Cu4Se2SiTe4Ti (Cm) / DFT-LDA (remark: doubtful: it includes the strain energy of another functional's geometry) / alloy formation enthalpy from the Cmc21 parent compounds Cu2TiSeTe2 and Cu2SiSeTe2 75.65 meV atom⁻¹